Calculated properties

breaking of the Si-O bond in Si(OH)3-OH with H2PO4⁻ as the aqueous etching species, microsolvated by 3 extra waters, 1 mol/L etchant, associative route by ωB97M-V/SMD//B3LYP-D4 (remark: this method missed its lab check) => electronic energy of the third saddle point (Si-O breaking) relative to the separated-reactant limit -14.2 kJ mol⁻¹